Simulation summary

We ran r²SCAN with a full core hole on an O atom (neighbours Zn at 1.89 Å (which has 4 O), In at 2.02 Å (5 O), In at 2.09 Å (5 O)) in low-density non-crystalline InGaZnO$_{4}$ (mass density 5.24 g/cm³) (defect-free, quenched sample 3, 1 eV broadening, energy scale calibrated to ZnO's measured peak) (remark: not checked against measurements; a learned potential made the glass) and found that its peak cross-section of the O K-edge absorption (1st of 4 peaks) is 0.83 Mb, its peak cross-section of the O K-edge absorption (2nd of 4 peaks) is 0.93 Mb, its peak cross-section of the O K-edge absorption (3rd of 4 peaks) is 0.47 Mb and its peak cross-section of the O K-edge absorption (4th of 4 peaks) is 0.43 Mb.